crystal & system & functional & result \\
\hline
WC-type molybdenum monocarbide & - & PET-MAD-S 1.6 (machine-learned potential) & lowest ω$_{opt}$(Γ) (< 0 if imaginary) 510.3 cm-1 \\
K2NiF4-type dicalcium silicate & ε$_{biax}$ = +1% in the (110) plane & r2SCAN & elastic strain energy 2.368 meV/atom; average in-plane stress (tensile positive) 3.920 GPa \\